Simulation summary

RPBE//r2SCAN+rVV10 predicts that the reaction In(PEt3)* + 3 F* → In vacancy + InF3(PEt3)(g) at a top In atom (originally bonded to 3 O and 3 F) on F-covered bixbyite In2O3(111) with 3.4 F atoms per nm² (cell area 1.78 nm²) (remark: not checked against measurements; a state may be metastable) has an etch product desorption energy of 2.28 eV.
RPBE//r2SCAN+rVV10 gives the reaction La(OiPr)3* → La vacancy + La(OiPr)3(g) at a top La atom (originally bonded to 8 Cl) on LaCl3(10-10) (1.96 nm² cell) (remark: not checked against measurements) an etch product desorption energy of 0.79 eV.
RPBE//r2SCAN+rVV10 predicts that the reaction Hf(OH)3* + F* → Hf vacancy + HfF(OH)3(g) at a top Hf atom (originally bonded to 6 F; already out on the surface, 6.3 Å from its lattice site) on fluorinated monoclinic HfO2(-111), with 18.3 F per nm² (in a rebuilt form of the surface, 1.31 nm² cell) (remark: not checked against measurements; includes a rearrangement of the surface; the surface has many rebuilt forms, and lower ones may exist; the surface is metastable, as it has a lower form) has an etch product desorption energy of 0.66 eV.
ωB97M-V//r2SCAN+rVV10 predicts that the reaction Pb(NH3)2* + 2 F* → Pb vacancy + PbF2(NH3)2(g) at a top Pb atom (originally bonded to 7 F) on β-PbF2 (111) surface (cell area 1.35 nm²) (remark: not checked against measurements; a state may be metastable; the vacancy's form may be peculiar to r2SCAN+rVV10) has an etch product desorption energy of 2.17 eV.
HSE06-D3(BJ)//r2SCAN+rVV10 gives the reaction Cr(acac)2* + F* → Cr vacancy + CrF(acac)2(g) at a top Cr atom (originally bonded to 5 F) on CrF3(01-12) slab at its fivefold-coordinated site (cell area 1.27 nm²) (remark: not checked against measurements; a state may be metastable; crowded by its periodic images; includes a rearrangement of the surface) an etch product desorption energy of 5.80 eV.
RPBE//r2SCAN+rVV10 predicts that the reaction Mn(NH2)2* → Mn vacancy + Mn(NH2)2(g) at a top Mn atom (originally bonded to 5 Cl) on (10-14) facet of MnCl2 (cell area 1.58 nm²) (remark: not checked against measurements) has an etch product desorption energy of 1.81 eV.
rev-vdW-DF2//r2SCAN+rVV10 predicts that the reaction Sc(dmae)* + 2 F* → Sc vacancy + ScF2(dmae)(g) (dmae = 2-dimethylaminoethoxide) at a top Sc atom (originally bonded to 5 F) on ScF3(100) slab at its fivefold-coordinated site (cell area 1.62 nm²) (remark: not checked against measurements; includes a rearrangement of the surface; the vacancy's form may be peculiar to r2SCAN+rVV10) has an etch product desorption energy of 5.23 eV.
RPBE//r2SCAN+rVV10 predicts that the reaction Ag(hfac)* → Ag vacancy + Ag(hfac)(g) at a top Ag atom (originally bonded to 4 Cl) on AgCl(100) (1.81 nm² cell) (remark: not checked against measurements; includes a rearrangement of the surface; the whole slab distorted, so it may not be the real surface) has an etch product desorption energy of -0.18 eV.